Task: estimate the r2SCAN+rVV10 result for C12H30N2O7 (space group R3).
Answer: CBM effective mass 6.00 mₑ

Q: What does r2SCAN with spin–orbit coupling give for hexagonal Ga3FeY3Ge2 (space group P-62m, hexagonal)?
A: The magnetic anisotropy energy density is 0.099 MJ/m³ and the magnetic anisotropy energy (MAE) is 0.11 meV per magnetic atom.